According to HSE06 on r2SCAN geometries, an O atom (bonded to 2 In and 1 Ga; to 2 In, 1 Ga and 1 Zn without the defect; 3.18 Å from the defect) at an O vacancy (charge +2; the missing O was bonded to 3 In and 1 Ga; nearest metals In at 2.0 Å, In at 2.2 Å, Ga at 2.8 Å, In at 2.8 Å and In at 3.5 Å) in amorphous phase of InGaZnO4 (270 K/ps quench) (remark: such values missed their lab check; a learned potential made the glass; the structure isn't a minimum in HSE06; includes a lasting rearrangement of the glass) has a ¹⁷O quadrupole coupling constant (C_Q) of 5.74 MHz.